DFT results

Compound  Space group  System  Theory  Remark  Result
HfIn2  Cmmm  -  DFT-r2SCAN  -  DOS near E_F (about ±0.2 eV) 0.340 states/eV per atom
TiS  P-6m2, hexagonal  vanadium substitutional on titanium, 1 in 18  DFT-PBEsol  -  DOS near E_F (about ±0.4 eV) 0.344 states/eV per atom
Cd3Se2Te  Imm2, orthorhombic  (010) slab, 6.6 Å film  HISS  -  theoretical minimum direct band gap 2.328 eV
LaPtNiAl  R3m, rhombohedral  neutral point defect Ni_Al, 32-atom cell, from the pure elements  DFT-r2SCAN  -  formation energy 1.2 eV
MgNi4Zn  F-43m, cubic  point defect In_Zn, 1 in 4  DFT-r2SCAN  -  substitutional energy -0.2 eV
NbRuCo4  F-43m, cubic  point defect Ta_Nb, 1 in 4  PBEsol+DMFT  -  largest lasting magnetic moment of any d shell in the paramagnetic regime 0.515 μB; highest instantaneous on-site magnetic moment of the d electrons 1.741 μB
ZrTiPd  P4/mmm  (101) surface, 12.2 Å film  DFT-HSE06  -  DOS near E_F (about ±0.2 eV) 0.625 states/eV per atom
ZrNb3N4  P-6m2  (11-20) surface, 4.5 Å film  DFT-r2SCAN  -  work function Φ 3.9 eV
Mg3V2O8  Cmce  Ag substituting for Mg (site 2 of 2), 1 in 6  DFT-PBEsol  -  M_tot per cell 1 μB; maximum spin magnetic moment on a single atom 0.423 μB
Ru12AlGa2  I4/m, tetragonal  -  DFT-r2SCAN  -  DOS near E_F (about ±0.4 eV) 1.137 states/eV per atom; ΔE_mix vs. I4/m Ru4Ga and I4/m Ru4Al -1.381 meV/atom
ScIn2AlN4  P2/m, monoclinic  neutral point defect V_In (site 1 of 2), 32-atom cell, from the pure elements  DFT-r2SCAN  doubtful  formation energy 3.6 eV
Mg4In3  P6_3/m, hexagonal  -  DFT-PBEsol  -  DOS near E_F (about ±0.4 eV) 0.419 states/eV per atom